DFT results

## monoclinic HfO2, F_O-S_O pair, charge 0, spin 1/2, on the O site with 3 Hf at a mean 2.08 Å and the O site with 3 Hf at a mean 2.08 Å, about C1 symmetry, nucleus: F with 3 Hf at 2.14 to 2.30 Å, part of the defect, 2.3 Å from the atom with the most spin
HSE06 results
remark: this charge is never the stable one; in a test radical the isotropic part was over 25% off the all-electron value
¹⁹F principal hyperfine coupling constant (smallest in magnitude): 49.0 MHz
¹⁹F hyperfine A-tensor eigenvalue with the second-largest absolute value: 53.2 MHz
largest-magnitude principal value of the ¹⁹F hyperfine tensor: 98.9 MHz
core contribution to the ¹⁹F Fermi-contact hyperfine coupling: -5.56 MHz